Computed values

crystal; symmetry; theory; remark; formation energy [eV/atom]
CsHg; P-1; r2SCAN meta-GGA; -; -0.26
ordered Cs0.4Li0.6I; C2/m; DFT (PBEsol); -; -1.51
Hf2Nb2CN2; Imm2; HSE06 hybrid DFT; doubtful: it includes the strain energy of another functional's geometry; -1.14
Zr3Se2; I4/mmm; DFT (PBEsol); -; -1.11